Computed values

formula, space group, case, method, result
CdPb2I6, "P-31m, no. 162", "(0001)-plane biaxial strain: -2.25%, cell clamped out of plane", rVV10, softest optical mode frequency at q = 0 (negative if unstable) 17.06 cm⁻¹
carbon ditelluride, "Pa-3, no. 205", -, DD-r2SCANH, computed smallest direct gap 2.817 eV